Calculated properties

When H_Ge in diamond-cubic germanium (charge state -3, off-site H (interstitial–vacancy-like), free-carrier scattering neglected, defect concentration 1×10²⁰ cm⁻³) is calculated with PBEsol (partly with r2SCAN force constants) + T-matrix and Boltzmann transport (remark: the same calculation in r2SCAN missed its lab check on dopants that give free carriers; rough, as its electronic state depends on the k-points; the host's gap nearly or wholly closes in this functional; rough, as an atom is too loosely held to be harmonic; sensitive to a small gap between the defect's levels), the average phonon-defect scattering rate at 0.5 THz is 1.7 ns⁻¹, the average phonon-defect scattering rate at 1 THz is 140 ns⁻¹, the average phonon-defect scattering rate at 1.5 THz is 170 ns⁻¹, the average phonon-defect scattering rate at 2 THz is 110 ns⁻¹, the average phonon-defect scattering rate at 3 THz is 83 ns⁻¹ and the average phonon-defect scattering rate at 4 THz is 160 ns⁻¹.
When CH2C(CH)CH2O(ads) → CH2C(C)CH2O(ads) + H(ads) on the Ru(10-15) surface is calculated with rev-vdW-DF2 (remark: this method missed its lab check), the activation energy from the adsorbed reactant is 0.10 eV.
When monoclinic P21/c ZrO2 with 6.25% cation-site Zn doping and 3.12% of O sites vacant for charge compensation (cell and ions relaxed to zero stress, single Zr30Zn2O62 SQS cell) is calculated with r2SCAN+rVV10, the β is 99.3 ° and the volume per cation site is 34.98 Å³.
We ran dielectric-dependent range-separated hybrid r2SCAN on Re on Mo's site beside a vacancy of S in free-standing monolayer 2H-MoS2 and found that its stable defect charge q (E_F = midgap) is 0.00 e, its most positive thermodynamically stable charge is 1 e and its most negative thermodynamically stable charge is -1 e.
We ran HSE06-D3(BJ)//r2SCAN+rVV10 on the reaction O-H* + SiH(NMe2)3 → O-Si(NMe2)3* + H2 (SiH(NMe2)3 = tris(dimethylamino)silane) on amorphous SiO2 with 4.1 OH per nm² (1.45 nm² cell) (remark: not checked against measurements; one patch of a glass that a learned potential made; the slab has a lower form) and found that its reaction energy before product desorption, relative to the separated reactants is -1.87 eV, its overall reaction energy, separated reactants to separated products is -1.77 eV, its energy of the separated products relative to the separated reactants, with surface annealing is -1.87 eV and its energy required to desorb the gaseous product is 0.11 eV.
When N_i in beta-silicon nitride (charge +2, spin 1/2, about Cs symmetry, nucleus: N with 1 N at 1.17 Å and 1 Si at 1.74 Å, part of the defect and with the most spin) is calculated with HSE06, the isotropic hyperfine parameter A_iso of ¹⁴N is 30.9 MHz, the nitrogen-14 anisotropic hyperfine parameter (A∥ − a)/2 is 33.6 MHz, the ¹⁴N nuclear quadrupole coupling constant is 4.37 MHz, the asymmetry parameter of the electric-field-gradient (EFG) tensor is 0.05, the spin density integrated over the atom's Voronoi cell is 0.594 electrons and the integrated s spin density inside the atomic PAW sphere is 0.018 electrons.
We ran HSE06 ΔSCF on r2SCAN geometries on an O atom (neighbours Ga at 1.91 Å (which has 4 O), Ga at 1.92 Å (4 O), In at 2.24 Å (6 O), In at 2.26 Å (6 O)) in a-InGaO (In:Ga = 2:1) (defect-free, melt-quenched sample 1) (remark: not checked against measurements; a learned potential made the glass) and found that its E_B(O 1s) − ⟨E_B(O 1s, defect-free film)⟩ is 0.96 eV.
When the etch step (*Si)2(*SiH)SiH + H2(g) → (*Si)(*SiH)SiH2 + *SiH (H2 breaking the Si-Si back bond) on Si(100)-(2×1), with one H on each dimer atom (1.18 nm² cell) is calculated with r2SCAN+rVV10 (remark: this method missed its lab check on barriers), the E_a from the adsorbed state is 2.55 eV, the transition-state energy vs. reactants at infinite separation is 2.51 eV, the E_b,rev is 1.94 eV and the largest cumulative energy rise between any state and a later one on the reaction pathway is 2.55 eV.
When IrF6_ads + AlH3_ads → IrF5_ads + AlH3F_ads over Ir(111) is calculated with rev-vdW-DF2 (remark: this method missed its lab check; a bond is so stretched that an adsorbate may be little more than its pieces; the barrier may be far too high, as the path may not begin at the reactant's lowest pose), the reaction barrier referenced to the separately adsorbed reactants is 0.41 eV.
When the initial uptake of trimethylgallium with no inhibitor on clean Mo(110) vs. amorphous Al2O3 with 7.2 OH/nm² (precursor pressure of 10 Pa) is calculated with transition-state theory on r2SCAN+rVV10 (no better than guessing on published processes) (remark: this method missed its lab check on sticking probabilities; first steps on ideal surfaces, not a film's selectivity; one patch of a glass that a learned potential made; the slab has a lower form; this approach missed its lab check on selectivity; uptake on Mo(110) may be too high), the log10(R_Mo(110)/R_Al2O3) for uptake at 150 °C is 0.0, the log10(R_Mo(110)/R_Al2O3) for uptake at 250 °C is 0.0 and the log10(R_Mo(110)/R_Al2O3) for uptake at 350 °C is 0.0.
When the surface reaction (CH3)2NNH2* + O* ⟶ CH3N(CH2)NH2* + OH* on the Mo(110) slab is calculated with optB88-vdW//rev-vdW-DF2 (remark: the same calculation in rev-vdW-DF2 missed its lab check), the reaction barrier referenced to the separately adsorbed reactants is 1.40 eV.
When Cr_i in rutile titania (P4_2/mnm) is calculated with DD-RSH-CAM (remark: a lower state may be missing; this method missed its lab check on levels), the ZPL (e⁻ capture at q = +4) is 3.02 eV, the Franck–Condon shift for electron capture at charge +4 is 0.98 eV, the ⟨ħω⟩ (e⁻ capture, initial q = +4) is 89 meV, the lower-bound Huang-Rhys factor for capture of an electron by the defect with charge +4 is 11.0, the classical barrier for electron capture by multiphonon emission at a center of charge +4 is 1.07 eV and the emission peak energy for radiative electron capture in charge state +4 is 2.04 eV.
We ran PBEsol on r2SCAN geometries on Hf on Ti's site at the coherent twin boundary through the cations on (111) in TiN (Fm-3m) (remark: not checked against measurements) and found that its ΔE_seg (site adjacent to the fault plane, nearest position, negative = segregation favored) is -0.239 eV.
When rutile TiO2–HfO2 with (100) superlattice ordering (2 and 1 cation planes in turn, stress-free, space group Pnn2) is calculated with PBEsol (remark: not checked against measurements; the rutile cell can't hold a distortion that may lower it), the lowest optical phonon frequency at q = 0 (36-atom cell, no non-analytic correction) is 56 cm^-1 and the highest long-wavelength optical phonon frequency (36-atom cell, no longitudinal-transverse splitting) is 815 cm^-1.
We ran scalar-relativistic MP2 on a two-atom system of uncharged Mg and I in free space (lowest electronic state found, relative to the separated-atom limit) (remark: not checked against measurements) and found that its interatomic potential at 0.5 Å is 1216.3 eV, its interatomic potential at 0.6 Å is 718.4 eV, its interatomic potential at 0.7 Å is 447.2 eV, its interatomic potential at 0.8 Å is 276.3 eV, its interatomic potential at 0.9 Å is 172.9 eV and its interatomic potential at 1 Å is 111.6 eV.
We ran r2SCAN on a Zn atom (bonded to 5 O; 3.67 Å from the defect) at an O vacancy (charge 0; the missing O was bonded to 2 In and 2 Ga; nearest metals In at 1.6 Å, Ga at 2.0 Å, Ga at 2.4 Å, In at 2.6 Å and Zn at 2.9 Å) in amorphous InGaZnO4 (remark: not checked against measurements; a learned potential made the glass; with the core hole its sign may differ) and found that its Zn 1s binding energy shift without final-state effects, relative to the Zn average in the defect-free film is -0.34 eV and its initial-state Zn 1s core-level binding energy shift relative to the same atom in the defect-free structure is 0.08 eV.
When the gas-phase reaction LaF3 → LaF2 + F is calculated with a collision-limit estimate on ωB97M-V//PBE0-D3(BJ) (remark: not checked against measurements), the log10 of an upper bound on the high-pressure rate constant in s⁻¹ at 200 °C is -55.6, the log10 of an upper bound on the high-pressure rate constant in s⁻¹ at 300 °C is -42.9 and the log10 of an upper bound on the high-pressure rate constant in s⁻¹ at 400 °C is -34.1.
We ran HSE06 on Pd_Ga in wurtzite gallium(III) nitride (P6_3mc) (μ_tot(q = 0) = 3 μB, μ_tot(q = -1) = 2 μB) (remark: such values missed their lab check) and found that its full width at half maximum of the emission band at 0 K for electron capture at charge 0 is 0.39 eV and its emission FWHM at 0 K for hole capture in charge state -1 is 0.38 eV.
When the aqueous equilibrium [SbCl3(H2O)] + Cl⁻ ⇌ [SbCl4(H2O)]⁻ is calculated with ωB97M-V/SMD//B3LYP-D4 with no outer waters (remark: this method missed its lab check; the method's mean absolute error on like measurements is 8.1 log units), the log₁₀ K_bind (25 °C) is 3.9 and the standard Gibbs free energy change for the reaction at 25 °C is -22.4 kJ mol⁻¹.
We ran RPBE//rev-vdW-DF2 on the reaction Ti(N(CH3)2)2Cl2(g) + 3 SiH2Cl2(g) → TiSi2(s) + 2 CH3NCH2(g) + SiCl2(g) + H2(g) + 6 HCl(g) (remark: this method missed its lab check, putting depositions too far uphill) and found that its ΔE_el for the reaction is 8.22 eV, its ΔG_rxn (200 °C, each gas at 1 bar) is 4.00 eV, its ΔG_rxn (300 °C, each gas at 1 bar) is 3.22 eV and its ΔG_rxn (400 °C, each gas at 1 bar) is 2.44 eV.
When gaseous RhI3⁺ (doublet, rearranged, cation of: rhodium triiodide) is calculated with ωB97M-V//ωB97X-D3(BJ) (remark: a ground state's spin is unsure), the electronic energy of the quartet relative to the doublet is 0.14 eV.
We ran LDA on oxygen-deficient Ga-doped rutile TiO2 (2 Ti-site Ga and 1 O vacancy in 8 f.u.) (lowest-energy configuration found, relaxed at zero stress, space group Cm, ideal rutile axes a ≤ b, single domain, clamped, 0 K) (remark: the same calculation in r2SCAN+rVV10 missed its lab check; functionals disagree on whether it's polar; the cell is polar, so this may be a frozen ferroelectric's response; undoped rutile TiO2 comes out much too soft) and found that its Tr(ε_static)/3 is 102, its static relative permittivity along the a axis is 127, its zero-frequency dielectric constant for E ∥ b is 127 and its ε_c(0) is 52.8.
When gaseous In(O2CH)2 (name: bis(formato)indium) is calculated with ωB97M-V//ωB97X-D3(BJ), the In 5s character of the orbital vacated on vertical ionization is 43 %, the In 5p character of the orbital vacated on vertical ionization is 24 %, the O 2p character of the orbital vacated on vertical ionization is 23 %, the hole-orbital weight outside the occupied free-atom shells (vertical ionization) is 6 % and the hole-orbital RMS radius (vertical ionisation) is 1.9 angstrom.
We ran r2SCAN on an O atom (bonded to 1 Ga and 2 Zn at 1.79 to 1.97 Å) (the higher in coupling of 2 such) in a-In–Ga–Zn–O with cation ratio In:Ga:Zn = 1:3:6 (defect-free, melt-quenched sample 2) (remark: such values missed their lab check; a learned potential made the glass) and found that its electric quadrupole coupling constant C_Q of the O-17 nucleus is 4.69 MHz and its EFG tensor asymmetry is 0.69.